First-principles data

r2SCAN gives magnesium metagermanate (space group R32, #155) (remark: doubtful) a hole effective mass (harmonic mean over directions) of 2.597 mₑ.
PBEsol predicts that Al2CO (space group R-3m) has a hole effective mass (harmonic mean over directions) of 0.626 mₑ, an isotropic shear modulus μ (Hill approximation) of 127.9 GPa, an aggregate Young's modulus Y (VRH) of 314.7 GPa, a total energy with respect to the P-4m2 structure of -37.60 meV/atom and a ν (Hill average) of 0.230.
LDA gives Bi3O4Br (space group P4/mmm) (remark: doubtful) a hole effective mass (harmonic mean over directions) of 2.950 mₑ.
HSE06 predicts that rubidium orthoarsenate (space group P63, #173) (remark: doubtful) has a hole effective mass (harmonic mean over directions) of 7.490 mₑ.